Computed values

Task: estimate the r2SCAN result for the (010) surface of Fe4CoB3 (space group Cmcm).
Answer: surface energy γ 2.52 J/m²

Task: estimate the HSE06 result for CdFe2Te4 (space group I-4).
Answer: calculated E_gap 1.26 eV

Task: estimate the r2SCAN result for the (0001) surface of Lu2Fe3Ru (space group P63/mmc).
Answer: WF 3.32 eV

Task: estimate the r2SCAN+rVV10 result for Pd4Hg4CdTe (space group P-4m2).
Answer: mean atomic volume 20.0 Å3/atom